With PBEsol, we obtain for AuPt$_{3}$ in Pm$\bar{3}$m (remark: without LO-TO splitting) a highest optical phonon frequency at Γ of 193 cm⁻¹.